{"compound": "monoclinic zirconium oxide", "space_group": "P21/c", "system": "Cl(O)-Ca(Zr) complex", "method": "HSE06", "remark": "the host may rearrange around Ca_Zr–Cl_O(+3); Ca_Zr–Cl_O(+3) may not be converged; shallow levels aren't counted", "highest stable q [e]": 3}
{"compound": "3C-SiC", "space_group": "F-43m", "system": "O on C's site next to O on C's site", "method": "HSE06", "remark": "shallow levels aren't counted", "highest stable q [e]": 4, "lowest stable q [e]": 2}